Calculated properties

Crystal; System; Method; Remark; Energy barrier from the initial state to the transition state [eV]; Activation energy of the reverse reaction [eV]; Reaction energy [eV]
a Ge dangling bond (backed by three Si) near the interface of SiO2 on relaxed Si0.75Ge0.25(001); 0.5 Å into the Si0.75Ge0.25 from interface 2, total charge 0, reaction: Ge• + HF → Ge-F + H; r2SCAN+rVV10; "one path at one site in one model; not checked against measurements"; 1.91; 0.37; 1.54